Calculated properties

Compound, Symmetry, System, Theory, Formation energy [eV per atom], measured
HfFeAs, "Pnma, No. 62", -, r2SCAN meta-GGA, -0.7, -
Sc₂AsS, "P6₃/mmc, No. 194", -, r2SCAN meta-GGA, -1.8, -
Mo₂GeC, "R3̄m, No. 166", -, r2SCAN meta-GGA, 0.0, -
Na₃PtAg₂Sn₃, "Cmc2₁, No. 36", -, r2SCAN meta-GGA, -0.2, -
HgSn₁₁(C₂O₄)₁₂, "C2, No. 5", -, r2SCAN+rVV10, -1.2, -
CsPt₂CuSi, "I4mm, No. 107", -, r2SCAN meta-GGA, -0.2, -
Mg3Zr2S5, P63/mmc, -, r2SCAN meta-GGA, -1.7, -
copper(I) orthovanadate, "Pnma, No. 62", -, r2SCAN+U, -1.3, -
CaZrSiS₂, "P4/nmm, No. 129", -, r2SCAN meta-GGA, -1.6, -
GdMg₁₁FeSi₁₁O₃₆, "Pm, No. 6", -, r2SCAN meta-GGA, -2.8, -
CsRbNa₂ZrO₄, "Ima2, No. 46", -, r2SCAN+rVV10, -2.2, -
Na₉TlCl₁₀, "Cmmm, No. 65", -, r2SCAN+rVV10, -2.0, -
ditantalum pentoxide, "I4/mmm, No. 139", -, r2SCAN meta-GGA, -3.1, "Ta2O5 (β): formation enthalpy -489 kcal/mol, or -3.029 eV/atom (powder, 298.15 K, combustion bomb calorimetry)"
ZnInGaSnAs₂P₂, "P1, No. 1", -, r2SCAN+rVV10, -0.3, -
Mo₂CoGa₃, "P4₁32, No. 213", -, r2SCAN meta-GGA, -0.1, -
PdGaF₇, "P2₁/c, No. 14", -, r2SCAN+rVV10, -2.1, -
AcSi, "Cmcm, No. 63", -, r2SCAN meta-GGA, -0.6, -
V₂B₅, "P6/mmm, No. 191", NSP calculation, r2SCAN meta-GGA, -0.6, -
Pb₂InTe₂I, "Cmcm, No. 63", -, r2SCAN+rVV10, -0.5, -
LuHf₂Os₆, "R3̄m, No. 166", -, r2SCAN meta-GGA, -0.4, -
CaNdSc₄O₈, "P2₁/c, No. 14", -, r2SCAN meta-GGA, -3.6, -
Mg₁₀Cd₄SnTe₁₆, "Pma2, No. 28", -, r2SCAN+rVV10, -0.8, -
Cu₂MgRe₂Cl₁₂, "P2, No. 3", -, r2SCAN+rVV10, -1.0, -
TaPd₂, "Immm, No. 71", -, DFT-LDA, -0.5, -
Bi(TeO₃)I, "P2₁/c, No. 14", -, r2SCAN+D4, -1.1, -
K2Ir2PtGe3, Cmcm, -, r2SCAN meta-GGA, -0.4, -
Ni2Po, P-3m1, -, r2SCAN meta-GGA, 0.0, -
Ag₁₆Be₈Ge₇TeO₃₂, "C2, No. 5", -, HSE06 hybrid DFT, -1.3, -
Cd₄GeSi₃SbAs₇, "P1, No. 1", -, r2SCAN+rVV10, -0.1, -
V₁₄Mo₁₄O₇₆Te, "R3, No. 146", -, r2SCAN+rVV10, -2.2, -
B-diniobium pentoxide, -, -, DFT (PBEsol), -2.7, "Nb2O5 (phase not stated): formation enthalpy -1900 kJ/mol, or -2.813 eV/atom (298 K)"
AgBiF₄, "P4/mmm, No. 123", -, r2SCAN0, -2.2, -